tetragonal H4K2Mg (space group I4/mmm, tetragonal); r2SCAN meta-GGA; calculated band gap: 4.03 eV